{"compound": "SrGaGe", "space_group": "P-6m2", "method": "r2SCAN meta-GGA", "Ga quadrupolar coupling magnitude [MHz]": 4.91, "max. NQR freq. (Ga) [MHz]": 2.46, "principal EFG component Vzz at the Ge site [×10²¹ V/m²]": -5.63, "EFG asymmetry parameter η at the Ge site": 0.00, "Ge quadrupolar coupling magnitude [MHz]": 26.7, "max. NQR freq. (Ge) [MHz]": 4.44}
{"compound": "CsPr₂Ag₃Te₅ (cesium praseodymium silver telluride)", "space_group": "Cmcm", "method": "r2SCAN+rVV10", "occupied Te 5s band center relative to the valence band maximum [eV]": -10.93, "Te 5p PDOS per atom integrated over occupied states": 4.7, "occupied Te 5p band center relative to the valence band maximum [eV]": -2.30}
{"compound": "KCr₃Te₃ (potassium chromium telluride)", "space_group": "P6₃/m", "method": "r2SCAN meta-GGA", "energy above the convex hull [meV/atom]": 19, "cohesive energy per atom [eV per atom]": 3.15, "density [g/cm3]": 4.99, "E_form (SOC) [eV per atom]": -0.556}
{"compound": "intermetallic InSn₂Bi", "space_group": "P4/mmm", "method": "r2SCAN+rVV10", "mean In Bader volume [Å^3]": 25.2, "mean Sn Bader volume [Å^3]": 27.7, "mean Bi Bader volume [Å^3]": 30.2}
{"compound": "FeCo2AlC", "space_group": "P4/mmm", "method": "r2SCAN meta-GGA", "avg. Bader charge (Fe) [e]": 0.01, "avg. Bader charge (Co) [e]": -0.20, "avg. Bader charge (Al) [e]": 1.62, "avg. Bader charge (C) [e]": -1.23}
{"compound": "LuFe2", "space_group": "P63/mmc", "method": "r2SCAN meta-GGA", "avg. Bader charge (Lu) [e]": 1.35, "avg. Bader charge (Fe) [e]": -0.67}
{"compound": "intermetallic Co₂Pd₉Cu", "space_group": "P4/mmm", "method": "r2SCAN meta-GGA", "calculated bandgap energy [eV]": 0.0}
{"compound": "intermetallic ScRhAl₂", "space_group": "Pnma", "method": "r2SCAN meta-GGA", "avg. Bader charge (Sc) [e]": 1.56, "avg. Bader charge (Rh) [e]": -3.90, "avg. Bader charge (Al) [e]": 1.17}
{"compound": "La3Pt8Au", "space_group": "R3m", "method": "r2SCAN meta-GGA", "unscreened Drude plasma energy [eV]": 3.45, "smallest eigenvalue of the unscreened plasma frequency tensor [eV]": 3.40, "solar absorptance αs (opaque) [%]": 44, "VLT (10 nm film) [%]": 21, "spectral width of the hyperbolic regime [eV]": 0.00, "absorptive part ε2 of the interband dielectric function averaged from 800 to 2500 nm": 33}
{"compound": "Cs₃SnSb₃ (cesium tin antimonide)", "space_group": "Cm", "method": "r2SCAN+rVV10", "Fermi-level DOS including spin-orbit effects [per eV per atom]": 0.02}
{"compound": "intermetallic HfNbMnFe", "space_group": "F-43m", "method": "r2SCAN meta-GGA", "DOS at EF [per eV per atom]": 0.34}
{"compound": "KTlPb₂Cl₈ (potassium thallium lead chloride)", "space_group": "P2/m", "method": "r2SCAN+rVV10", "energy above the convex hull [meV/atom]": 65, "cohesive energy per atom [eV per atom]": 3.04, "density [g/cm3]": 4.26, "E_form (SOC) [eV per atom]": -1.319}